Computed values

crystal & space group & case & functional & remark & result \\
\hline
In-Zn-O in the amorphous phase (In:Zn at. ratio 1:1) & - & H atom (of a hydroxyl; nearest O at 0.972 and 2.39 Å; its O has Zn at 2.04 Å (which has 4 O), Zn at 2.12 Å (4 O), Zn at 2.21 Å (5 O)) at interstitial H (charge -1; as a hydroxyl; nearest metals Zn at 2.4 Å, Zn at 2.6 Å, Zn at 2.7 Å, Zn at 2.7 Å and Zn at 2.9 Å) & r2SCAN & such values missed their lab check, which had only other elements; a learned potential made the glass; it may ionize in a larger cell; metals trap two of the electrons, and in HSE06 such forms are almost never as stable as charge +1; includes a lasting rearrangement of the glass & quadrupole coupling C_Q of ²H 0.284 MHz; field-gradient asymmetry η 0.06 \\
cyclo[C(CH(CH2)(CH3))CHCHC(CH3)CHCH] adsorbed on Ru(10-15) & - & - & rev-vdW-DF2 & - & shortest bond from adsorbate C to surface Ru 2.10 Å; longest C-C bond length within the adsorbate 1.54 Å \\
CH$_{3}$I* → CH$_{3}$* + I* on Mo(111) & - & - & harmonic transition-state theory on optB88-vdW//rev-vdW-DF2 & the same calculation in rev-vdW-DF2 missed its lab check on barriers & log10 of the forward rate constant in s⁻¹ (200 °C) 11.6; log10 of the forward rate constant in s⁻¹ (300 °C) 11.7; log10 of the forward rate constant in s⁻¹ (400 °C) 11.8; log10 of the backward rate constant in s⁻¹ (300 °C, per site at unit coverages) -6.8; log10 of the reaction probability per collision from the gas (300 °C) 0.0 \\
gas-phase ion-pair formation e⁻ + V(NMe2)3 → V(NMe2)2⁺ + NMe2⁻ + e⁻ & - & - & PBE0-D3(BJ)//ωB97X-D3(BJ) & not checked against measurements & thermochemical threshold energy at 0 K 8.57 eV \\
the gas-phase reaction TaCl3(OiPr)2 → TaCl3(OiPr) + OiPr & - & - & a collision-limit estimate on r2SCAN-D4//PBE0-D3(BJ) & not checked against measurements & log10 of an upper bound on the high-pressure rate constant in s⁻¹ (200 °C) -23.9; log10 of an upper bound on the high-pressure rate constant in s⁻¹ (300 °C) -16.1; log10 of an upper bound on the high-pressure rate constant in s⁻¹ (400 °C) -10.7 \\
[NbO(C$_{6}$H$_{4}$O$_{2}$)(OH)$_{2}$(H$_{2}$O)]⁻ in aqueous solution & - & octahedral, singlet, ligand bound by 2 phenolic O; ligand, in any protonation state: catecholate & B3LYP-D4/C-PCM with 12 explicit outer waters & - & mean bond length from Nb to the ligand's phenolic O 2.071 Å; mean bond length from Nb to oxo 1.766 Å; mean bond length from Nb to hydroxide 1.971 Å; mean bond length from Nb to water 2.439 Å; number of hydrogen bonds donated to the outer waters 4; number of hydrogen bonds accepted from the outer waters 8 \\
gas-phase ion-pair formation e⁻ + Nb(NtBu)(NEt2) → Nb(NtBu)⁻ + NEt2⁺ (rearranged) + e⁻ & - & - & PBE0-D3(BJ)//ωB97X-D3(BJ) & not checked against measurements; a ground state's spin is unsure & thermochemical threshold energy at 0 K 7.62 eV \\
a-Al$_{2}$O$_{3}$ (7.2 OH/nm²) & - & Cl atom (bonded to Hf; accepting 3 H bonds from O) of intact adsorbed HfCp2Cl2, coverage 0.90 per nm² & HSE06 ΔSCF on r2SCAN+rVV10 geometries & its lab check passed, but had no case like this; one small patch, and a learned potential made the glass; the surface is metastable, as it has a lower form & core-level Cl 2p3/2 binding energy (from the vacuum level of the adsorbate-free surface, calibrated to one measured line) 203.38 eV \\
4.5×10²⁰ cm⁻³ P-doped SiC (polytype 3C, F-43m, Si-site dopant fraction 0.926%) & - & periodic array of neutral dopants, at the undoped r2SCAN lattice, no spin-orbit coupling & LAK on r2SCAN geometries & not checked against measurements & band velocity relative to the undoped band's (corrected for the array's band folding, at the Fermi surface) 1; spectral weight kept by the unfolded band (at the Fermi surface) 97 %; share of the band on P (at the Fermi surface) 2.1 %; share of the band on the replaced atom before doping (at the Fermi surface) 0.7 % \\
a-Si$_{3}$N$_{4}$ slab terminated by NH$_{2}$ (4.3 nm⁻²) and NH (4.3 nm⁻²) & - & reaction N-H* + Hf(OiPr)4 → N-Hf(OiPr)3* + iPrOH (Hf(OiPr)4 = tetraisopropoxohafnium) at a full inhibitor layer of acetic acid (bound by AcOH + NH2* → C2H3O2* + NH3; 4.3 per nm²), less one molecule per cell,, 1.16 nm² cell, gas at 10 Pa & transition-state theory on HSE06-D3(BJ)//r2SCAN+rVV10 & not checked against measurements; crowded by its periodic images; its edge-sharing tetrahedra may be unusually reactive; one patch of a glass that a learned potential made; the slab has a lower form; with estimated vibrations & Arrhenius activation energy of the reaction from the adsorbed state (250 °C) 1.21 eV; log10 of the rate constant of the reaction from the adsorbed state in s⁻¹ (250 °C) 1.4 \\
Ga$_{2}$O$_{3}$ (amorphous) & - & O atom (bonded to 3 Ga; 3.47 Å from the defect) at interstitial H (charge -1; as a hydroxyl; nearest metals Ga at 2.6 Å, Ga at 2.6 Å, Ga at 2.8 Å, Ga at 2.8 Å and Ga at 2.9 Å) & r2SCAN & not checked against measurements; a learned potential made the glass; metals trap two of the electrons, and in HSE06 such forms are almost never as stable as charge +1; without the cell's charged background, about 0.2 eV higher per unit of positive charge; with the core hole its sign may differ & initial-state O 1s binding-energy shift (relative to its element's mean in the defect-free film) 0.11 eV; initial-state O 1s binding-energy shift (relative to the same atom without the defect) -0.13 eV \\
reaction Mo((CH3)3CNH)(NH2)* → Mo((CH3)3CNH2)(NH)* on Mo/N-terminated β-Mo2N(001) & - & - & rev-vdW-DF2 & this method missed its lab check; the program warned about an electronic state & activation barrier from the adsorbed reactant 2.12 eV \\
hexagonal vanadium disilicide & - & (0001) top surface, current along [11-20], single crystal with fully diffuse surfaces & r2SCAN + a Boltzmann size-effect model & not checked against measurements; its bulk resistivity comes from a calculation that missed its lab check & thin-film resistivity at 295 K (5 nm thick) 83.0 μΩ cm; thin-film resistivity at 295 K (10 nm thick) 76.6 μΩ cm; thin-film resistivity at 295 K (20 nm thick) 73.1 μΩ cm \\
wurtzite aluminum nitride & - & Li$_\text{Al}$–Va$_\text{N}$, in its lowest form at each charge & r2SCAN & not checked against measurements & lowest principal value of the elastic dipole (positive if it expands the crystal) (charge -1, Fermi level at the valence band top) -6.8 eV; middle principal value of the elastic dipole (positive if it expands the crystal) (charge -1, Fermi level at the valence band top) 4.0 eV; highest principal value of the elastic dipole (positive if it expands the crystal) (charge -1, Fermi level at the valence band top) 6.6 eV \\
isolated system of one neutral scandium atom and one neutral platinum atom & - & lowest electronic state found, head-on collision, by centre-of-mass energy & scalar-relativistic ωB97M-V & not checked against measurements; lacks spin-orbit coupling, which matters here & distance of closest approach (at 1 eV) 1.673 Å; distance of closest approach (at 3 eV) 1.615 Å; distance of closest approach (at 10 eV) 1.485 Å; distance of closest approach (at 30 eV) 1.307 Å; distance of closest approach (at 100 eV) 1.072 Å \\
gaseous Mo(PF3)2 & - & name: bis(trifluorophosphine)molybdenum & binary-encounter-Bethe (BEB) theory on Hartree-Fock orbitals with an ωB97M-V threshold & not checked against measurements; Hartree-Fock's electronic state may differ from DFT's; a ground state's spin is unsure & total electron-impact ionization cross section at 50 eV 13.7 Å²; total electron-impact ionization cross section at 70 eV 15.4 Å²; total electron-impact ionization cross section at 100 eV 15.9 Å²; total electron-impact ionization cross section at 200 eV 13.9 Å²; total electron-impact ionization cross section at 500 eV 8.90 Å²; total electron-impact ionization cross section at 1000 eV 5.60 Å² \\
(100)-oriented Si$_{0.5}$Ge$_{0.5}$ with every surface dimer passivated as Si–OH and Ge–H, on alternate sides of the dimer row & - & etch step (*Ge)2(*GeH)Si(OH) + HCl(g) → (*Ge)2(*GeH)SiCl + H2O(g) (HCl replacing OH), at the Si that starts bonded to O at 1.66, Ge at 2.39, Ge at 2.39 and Ge at 2.46 Å, whose 1.66 Å bond breaks, 1.22 nm² cell & rev-vdW-DF2//r2SCAN+rVV10 & r2SCAN+rVV10 missed its lab check on barriers; one random arrangement of the alloy & activation barrier (from the adsorbed state) 0.69 eV; transition-state energy (relative to the separated reactants) 0.24 eV; reverse barrier (from the adsorbed products) 0.89 eV \\
amorphous In-Ga-Zn oxide (In:Ga:Zn = 1:3:2) & - & Ga atom (bonded to 5 O; 2.42 Å from the defect) at an O vacancy holding two H (charge +2; as one H on metal and a hydroxyl; the missing O was bonded to 1 In, 1 Ga and 2 Zn; nearest metals Ga at 1.7 Å, Zn at 2.1 Å, Zn at 2.3 Å, In at 2.8 Å and Ga at 3.5 Å) & HSE06 on r2SCAN geometries & such values missed their lab check; a learned potential made the glass; the sign means little, as η is near 1 & quadrupole coupling C_Q of ⁷¹Ga -7.3 MHz \\
SiBr$_{2}$I$_{2}$* → SiBrI$_{2}$* + Br* on the Si-terminated Mo$_{3}$Si(110) surface & - & - & r2SCAN+rVV10//rev-vdW-DF2 & not checked against measurements & reaction energy (each species adsorbed separately) -0.44 eV \\
COOH_ad → CO_ad + OH_ad step on the IrSi(011) slab & - & - & non-spin-polarized r2SCAN+rVV10//rev-vdW-DF2 in VASP & the same calculation in rev-vdW-DF2 missed its lab check; these minima needn't be the lowest & forward barrier from the local minimum just before the transition state 0.565 eV; reverse barrier from the local minimum just after the transition state 1.977 eV \\
monoclinic zirconium dioxide & P2$_{1}$/c, No. 14 & N$_\text{O}$–H$_\text{i}$, charge -1, spin 1/2, on the O site with 3 Zr at a mean 2.09 Å, about C1 symmetry, nucleus: Zr with 6 O at 2.13 to 2.28 Å, 1 N at 2.17 Å and 1 H at 2.41 Å, with the most spin & r2SCAN on HSE06 geometries & this charge is never the stable one & net spin on the atom (in its Voronoi cell) 0.256 electrons \\
O vacancy with added H near the HfO$_{2}$/Si(001) interface & - & 0.3 Å into the amorphous HfO2 from interface 1, the upper (001) face of Si against HfO2 & r2SCAN & one site in one model; the defect moves or rebonds away from this site; a nearby site is lower; the passivant doesn't stay bonded at the defect; its depth differs with its charge; not checked against measurements & binding energy (positive if bound) relative to a free H atom (Fermi level at the CBM of Si) 2.41 eV \\
clean Pt(111) & - & surface Pt atom (bonded to 9 Pt, and to Ru of the adsorbate; level with the adsorbate-free surface's top heavy atom; one of 2 alike) beside the adsorbed product of the step RuCp2 → Ru(C5H5)* + C5H5*, coverage 0.94 per nm² & r2SCAN+rVV10 & the program warned about the relaxation's electronic state; the product may have lower forms & shortest bond length Pt-Pt 2.65 Å; longest bond length Pt-Pt 3.13 Å; bond length Pt-Ru (to the adsorbate) 2.48 Å \\
elementary step TiI4* + AlH3* → AlH3I* + TiI3* on the Al-terminated (110) surface of γ-TiAl & - & - & optB88-vdW//rev-vdW-DF2 & this method puts whole depositions too far uphill; an adsorbed state has a lower form, perhaps behind a barrier; a bond is so stretched that an adsorbate may be little more than its pieces & reaction energy (each species adsorbed separately) -1.83 eV \\